Simulation summary

NiCO3 in Pnma was studied in r2SCAN+U, where its average spin moment per Ni atom including induced moments equals 2 μB. Sr2MnS2F2 in P-4m2 was studied in r2SCAN, where its average spin moment per Mn atom including induced moments equals 4.84 μB. K3MnCl7 in P4/mbm was studied in r2SCAN+U+rVV10, where its average spin moment per Mn atom including induced moments equals 3 μB. Within r2SCAN+rVV10, C14H12MnN6O6 in P21/c is found to have an average spin moment per Mn atom including induced moments of 5 μB. Within r2SCAN+U, TlMnO3 in C2/c is found to have an average spin moment per Mn atom including induced moments of 4 μB. Within r2SCAN+U, CsEuBr3 in Pnma is found to have an average spin moment per Eu atom including induced moments of 6.95 μB. Within r2SCAN, Sr2FeTcO6 in I4/m is found to have an average spin moment per Fe atom including induced moments of 2.99 μB. Zr3CoN in Cmcm was studied in r2SCAN, where its average spin moment per Co atom including induced moments equals 0.76 μB.